compound  symmetry  functional  n (E ∥ a, λ = 589 nm)  b-axis refractive index at 589 nm  refractive index along the c axis at 589 nm
orthorhombic CuCrHfS₄  Imma, #74  r2SCAN shifted to the HSE06 gap  3.46  3.92  3.53